According to vdW-DF2, MnCoNi4 in Pmm2 has a DOS within ~0.2 eV of EF of 1.393 states/eV per atom, a spin polarization around the Fermi energy of -45.40 % and a max. atomic spin moment ms of 3.107 μB.